Computed values

HSE06 on r2SCAN geometries run on low-density amorphous structure of InGaZnO4 at 4.75 grams per cubic centimetre, O atom (bonded to 3 In and 1 Ga; to 2 In and 1 Ga without the defect; 3.49 Å from the defect) at interstitial H (charge +1; as a hydroxyl; nearest metals Zn at 2.4 Å, Ga at 2.5 Å, Ga at 2.6 Å, In at 2.8 Å and In at 3.0 Å) (remark: such values missed their lab check; a learned potential made the glass; includes a lasting rearrangement of the glass) finished: ¹⁷O quadrupolar coupling constant C_Q = -3.32 MHz
LAK on r2SCAN geometries run on In-Ga-Zn oxide (amorphous, 5:1:3 metal atomic ratio), O atom (bonded to 2 In and 2 Zn at 1.97 to 2.19 Å), defect-free, quenched sample 3 (remark: such values missed their lab check; a learned potential made the glass) finished: ¹⁷O quadrupolar coupling constant C_Q = 1.37 MHz
LAK on r2SCAN geometries run on In-Ga-Zn oxide (amorphous, 3:2:1 metal atomic ratio), O atom (bonded to 4 In; 3.59 Å from the defect) at interstitial H (charge -1; as a hydroxyl; nearest metals Ga at 2.4 Å, In at 2.8 Å, In at 2.9 Å, In at 3.1 Å and Ga at 3.1 Å) (remark: such values missed their lab check; a learned potential made the glass; metals trap two of the electrons, and in HSE06 such forms are almost never as stable as charge +1; includes a lasting rearrangement of the glass) finished: ¹⁷O quadrupolar coupling constant C_Q = 4.21 MHz
HSE06 on r2SCAN geometries run on amorphous oxide of In and Zn in the atomic ratio 1:1, O atom (bonded to 2 In and 1 Zn; 3.22 Å from the defect) at an O vacancy (charge +2; the missing O was bonded to 2 In and 2 Zn; nearest metals Zn at 2.1 Å, In at 2.3 Å, In at 2.5 Å, Zn at 3.0 Å and Zn at 3.1 Å) (remark: such values missed their lab check; a learned potential made the glass) finished: ¹⁷O quadrupolar coupling constant C_Q = 4.84 MHz
r2SCAN meta-GGA run on In-Ga-Zn oxide (amorphous, 1:3:2 metal atomic ratio), O atom (bonded to 2 Ga and 1 Zn; 2.77 Å from the defect) at interstitial H (charge -1; as H on metal; nearest metals Zn at 1.6 Å, Ga at 2.2 Å, Zn at 2.7 Å, Ga at 2.9 Å and In at 3.0 Å) (remark: such values missed their lab check; a learned potential made the glass; usually not the lowest form at this charge) finished: ¹⁷O quadrupolar coupling constant C_Q = 4.09 MHz, EFG asymmetry parameter η = 0.61
r2SCAN meta-GGA run on amorphous In-Zn oxide (In:Zn = 5:1), O atom (bonded to 3 In; 2.40 Å from the defect) at interstitial H (charge -1; as a hydroxyl; nearest metals Zn at 2.1 Å, In at 2.5 Å, In at 2.5 Å, In at 2.6 Å and In at 3.2 Å) (remark: such values missed their lab check; a learned potential made the glass; it may ionize in a larger cell; metals trap two of the electrons, and in HSE06 such forms are almost never as stable as charge +1) finished: ¹⁷O quadrupolar coupling constant C_Q = 5.79 MHz, EFG asymmetry parameter η = 0.55
HSE06 on r2SCAN geometries run on In-Ga-Zn oxide (amorphous, 4:2:3 metal atomic ratio), O atom (bonded to 2 In and 1 Zn; 2.97 Å from the defect) at interstitial H (charge +1; as a hydroxyl; nearest metals Ga at 2.4 Å, In at 2.7 Å, Ga at 2.8 Å, In at 2.8 Å and In at 2.8 Å) (remark: such values missed their lab check; a learned potential made the glass) finished: ¹⁷O quadrupolar coupling constant C_Q = 6.25 MHz
LAK on r2SCAN geometries run on amorphous oxide of Ga and Zn in the atomic ratio 5:1, O atom (bonded to 2 Ga and 1 Zn at 1.85 to 1.91 Å), defect-free, quenched sample 2 (remark: such values missed their lab check; a learned potential made the glass) finished: ¹⁷O quadrupolar coupling constant C_Q = 5.16 MHz